Calculated properties

r²SCAN+D4 predicts that AlGaNSb [Cc] has a theoretical maximum bandgap in the neighbourhood of the Fermi energy of 0.767 eV and a theoretical occupied-unoccupied gap of 0.767 eV.
HSE06 gives titanium on the antimony site in Cl<sub>6</sub>LiSbTl<sub>2</sub> [C2/m] (1 out of 4) a theoretical maximum bandgap in the neighbourhood of the Fermi energy of 2.890 eV, a theoretical occupied-unoccupied gap of 2.890 eV, a net spin magnetisation per cell of 1 Bohr magnetons and a maximum site-projected spin moment of 0.872 Bohr magnetons.
HSE06 gives the neutral oxygen vacancy (site 4 of 4) in BaNpO<sub>8</sub>P<sub>2</sub> [C2/c] (48-atom simulation cell) a theoretical maximum bandgap in the neighbourhood of the Fermi energy of 2.723 eV, a theoretical occupied-unoccupied gap of 2.723 eV, a net spin magnetisation per cell of 12 Bohr magnetons and a maximum site-projected spin moment of 2.659 Bohr magnetons.
HSE06 predicts that sulfur on the fluorine site (3-fold site) in B<sub>3</sub>Be<sub>3</sub>F<sub>4</sub>LiO<sub>9</sub>Sr<sub>3</sub> [R3m] (1 out of 8) has a theoretical maximum bandgap in the neighbourhood of the Fermi energy of 4.284 eV, a theoretical occupied-unoccupied gap of 0.699 eV, a net spin magnetisation per cell of 1 Bohr magnetons and a maximum site-projected spin moment of 0.442 Bohr magnetons.